Computed values

r2SCAN+rVV10 run on α-quartz SiO2(0001) with 9.7 geminal silanols per nm², surface O atom (bonded to Si, and to Hf of the adsorbate; accepting an H bond from O; 0.3 Å above the adsorbate-free surface's top heavy atom) beside reacted Hf(NEtMe)4 (turned into C12H33HfN4 (with H from the slab, on O)), coverage 0.70 per nm² (remark: other products may be lower) finished: O–Si bond length = 1.61 Å, O(surface)-Hf(adsorbate) bond distance = 2.22 Å, length of the hydrogen bond accepted from oxygen, measured between H and the acceptor = 1.62 Å